Calculated properties

crystal; space group; case; theory; remark; result
trigonal In5Ga3P4As4; #156; -; DFT-HSE06; doubtful: the result may owe much to the strain of another method's geometry; "computed maximum gap around the Fermi energy 0.858 eV; computed highest occupied to lowest unoccupied eigenvalue gap 0.858 eV"
tetragonal MnAu2Al; #123; neutral V_Mn, 32-atom cell; DFT-r2SCAN; not the ground state; "density of electronic states g(E) within roughly 0.4 eV on either side of the Fermi level 0.387 states/eV per atom; spin polarization around the Fermi energy -25.06 %; net spin magnetic moment per cell 29.86 μB; largest local spin magnetic moment μ_spin 4.307 μB"
monoclinic strontium orthosilicate (100); #11; 10.4 Å film; DFT-HSE06; -; VBM depth below vacuum 6.43 eV
monoclinic InGa3TeSe3; #8; isolated sheet, 2 layers; HSE06+D3; doubtful; VBM depth below vacuum 5.83 eV
orthorhombic FrCuO (100); #63; 6.1 Å film; PET-MAD-S 1.6 (machine-learned potential); -; surface formation energy 0.17 J m⁻²
cubic Hf2Co6B (111); #225; 17.2 Å film; DFT-r2SCAN; -; E_vac − EF 4.74 eV
tetragonal K2CdTiO4; #82; Hf_Ti, 1 in 4; DFT-r2SCAN; doubtful: two programs disagree under PBEsol; lattice parameter c 8.092 Å
rhombohedral In2Ga2Al3N7; #160; neutral V_In (site 1 of 2), 42-atom cell; DFT-PBEsol; -; "net spin magnetic moment per cell 3 μB; largest local spin magnetic moment μ_spin 0.564 μB"